amorphous HfO2 with 6.7 OH per nm², reaction [C4H9S]* + GaMe3 → Me* + [C4H9S]GaMe2 (GaMe3 = trimethylgallium) at a full inhibitor layer of butanethiol (bound by BuSH + OH* → C4H9S* + H2O; 3.3 per nm²), 1.19 nm² cell | r²SCAN+rVV10 (remark: not checked against measurements; from a constrained structure, not a true saddle; one patch of a glass that a learned potential made; the products lie above the transition state) | TS energy relative to separated reactants 0.21 eV
amorphous Si$_{3}$N$_{4}$ with 4.3 NH$_{2}$ and 4.3 NH per 100 Å² of surface, MoO2Cl2 adsorbed on a full inhibitor layer of octylphosphonic acid (bound by OctPO3H2 + NH2* → PC8H18O3* + NH3; 4.3 per nm²), less one molecule per cell,, 1.16 nm² cell, gas at 10 Pa | transition-state theory on r²SCAN+rVV10 (remark: not checked against measurements; one patch of a glass that a learned potential made; the reference layer relaxed to a lower form; the slab has a lower form; with estimated vibrations) | log10(equilibrium coverage) of the molecularly adsorbed species at 400 °C, as a fraction of sites and with reactions neglected -9.3